{"compound": "cubic perovskite YAlO3", "method": "GW (G0W0 from HSE06)", "calculated energy gap [eV]": 5.2}
{"compound": "W2Cu3Zn", "space_group": "P4/mmm, No. 123", "method": "DFT-PBEsol", "bulk resistivity at room temperature [μΩ cm]": 14}
{"compound": "BaCaSnO4", "space_group": "Cmcm, No. 63", "method": "SevenNet-0 (machine-learned potential)", "min. optical phonon freq. at Γ (imag. as negative) [1/cm]": -167.0}
{"compound": "Mg2CdSc6Hg3", "space_group": "Cmmm", "method": "PET-OMat-S (machine-learned potential)", "G_H [GPa]": 32.58, "aggregate Young's modulus Y (VRH) [GPa]": 83.52, "polycrystalline Poisson's ratio ν (Hill average)": 0.282, "polycrystalline P-wave velocity [km/s]": 4.084, "transverse sound velocity v_t of the polycrystalline aggregate [km/s]": 2.251, "θ_D from elastic constants [K]": 265.6}
{"compound": "BaAg2InSn", "space_group": "I-4m2, No. 119", "method": "DFT-PBEsol", "enthalpy of formation [eV atom⁻¹]": -0.3}
{"compound": "InAlSe2", "space_group": "Cm, No. 8", "method": "hybrid DFT (HSE06)", "a [Å]": 6.362, "lattice parameter b [Å]": 12.79, "c lattice constant [Å]": 6.390, "density [g/cm³]": 4.385, "nearest-neighbor distance averaged over all atoms [Å]": 2.546, "conventional-cell β [degrees]": 119.1}
{"compound": "BeZnSe2", "space_group": "P3m1, No. 156", "system": "[0001] axis strained uniaxially by -4.5%", "method": "OFR2", "mean atomic volume [Å³ per atom]": 19}
{"compound": "CaPdTe", "space_group": "I41md, No. 109", "method": "PET-OMAD-S (machine-learned potential)", "elastic constant C44 [GPa]": 10.62, "polycrystalline Poisson's ratio ν (Hill average)": 0.379, "polycrystalline P-wave velocity [km/s]": 3.779, "transverse sound velocity v_t of the polycrystalline aggregate [km/s]": 1.669, "θ_D from elastic constants [K]": 193.0}
{"compound": "La3InO", "space_group": "P4/mmm", "method": "LAK", "remark": "doubtful: it relaxed to a cell whose proportions differ from the given one's by over 8%", "density of states N(E) averaged over approximately E_F ± 0.2 eV [states/eV per atom]": 0.907}
{"compound": "Ti2AgB2", "space_group": "Cmmm", "method": "PET-OMAD-S (machine-learned potential)", "remark": "without LO-TO splitting", "ω_max(Γ) [1/cm]": 893}
{"compound": "SrNi", "space_group": "P63/mmc, No. 194", "method": "HSE03", "G_H [GPa]": 20.18, "aggregate Young's modulus Y (VRH) [GPa]": 51.94, "elastic constant C11 [GPa]": 63.79, "elastic constant C12 [GPa]": 26.19, "elastic constant C13 [GPa]": 25.98, "elastic constant C33 [GPa]": 84.76}
{"compound": "Ge6Se2Te3S", "space_group": "C2", "system": "on the lattice of Sn6Se2Te3S", "method": "DFT-PBEsol", "nearest-neighbor distance averaged over all atoms [Å]": 2.682, "mean distance between the germanium site and the 6 closest atoms [Å]": 3.070}
{"compound": "In3Al2P3As2", "space_group": "Imm2, No. 44", "method": "DFT (r2SCAN)", "min. optical phonon freq. at Γ (imag. as negative) [1/cm]": 53.75}
{"compound": "Ir4P4TeSe3", "space_group": "R3, No. 146", "system": "using the Ir4As4TeSe3 cell parameters", "method": "DFT (r2SCAN)", "remark": "without LO-TO splitting", "ω_max(Γ) [1/cm]": 388}
{"compound": "Sr2IrGe", "space_group": "R3m, No. 160", "method": "SevenNet-0 (machine-learned potential)", "mean atomic volume [Å³ per atom]": 34}
{"compound": "Ca2CdH6", "space_group": "Fm-3m, No. 225", "method": "PET-OMAD-S (machine-learned potential)", "bulk modulus [GPa]": 48}
{"compound": "Mg4CuGa", "space_group": "I422", "system": "+3% biaxial strain in the (100) plane, other dimensions held", "method": "DFT (r2SCAN)", "remark": "without LO-TO splitting", "ω_max(Γ) [1/cm]": 254}
{"compound": "MoZn", "space_group": "P21/m, No. 11", "method": "r²SCAN-L", "density of states N(E) averaged over approximately E_F ± 0.2 eV [states/eV per atom]": 0.441, "average Fermi velocity [10⁵ m/s]": 4.181}
{"compound": "VTaCSe2", "space_group": "P3m1, No. 156", "system": "(11-20) biaxial strain, ε = -0.75%", "method": "r²SCAN+D3(BJ)", "density of states N(E) averaged over approximately E_F ± 0.2 eV [states/eV per atom]": 0.216, "energy difference ΔE with respect to the unstrained lattice [meV atom⁻¹]": 1.081, "mean in-plane normal stress in the tension-positive convention [GPa]": -1.449}
{"compound": "ZrNbMo", "space_group": "P3m1, No. 156", "method": "PET-OMAD-S (machine-learned potential)", "elastic constant C44 [GPa]": 60.32, "polycrystalline Poisson's ratio ν (Hill average)": 0.364, "polycrystalline P-wave velocity [km/s]": 4.836, "transverse sound velocity v_t of the polycrystalline aggregate [km/s]": 2.237, "θ_D from elastic constants [K]": 287.2}
{"compound": "KMg4Sb3", "space_group": "R-3m, No. 166", "system": "+3% (0001) biaxial strain, out-of-plane dimension fixed", "method": "evGW0@r²SCAN", "calculated energy gap [eV]": 1.4}
{"compound": "NiAl2", "space_group": "Cmcm", "method": "r²SCAN+SOC", "mean atomic volume [Å³ per atom]": 13}
{"compound": "K2PbHfTe4", "space_group": "P2/m", "system": "at 2 GPa", "method": "DD-PBE0", "calculated energy gap [eV]": 0.7}
{"compound": "Mg3Mn2HgTe6", "space_group": "P3m1, No. 156", "method": "LDA+U", "remark": "not the ground state", "mean atomic volume [Å³ per atom]": 32}